First-principles data

[LAK on r2SCAN geometries] underdense amorphous InGaZnO4 of density 4.75 g/cm³, H atom (of a hydroxyl; nearest O at 0.977 and 2.00 Å; its O has In at 2.24 Å (which has 6 O), In at 2.25 Å (6 O), In at 2.25 Å (5 O)) at interstitial H (charge +1; as a hydroxyl; nearest metals In at 2.8 Å, In at 2.8 Å, Ga at 2.8 Å, In at 2.9 Å and Ga at 2.9 Å) (remark: such values missed their lab check, which had only other elements; a learned potential made the glass): quadrupolar coupling C_Q(²H) = 0.260 MHz, ηQ = 0.03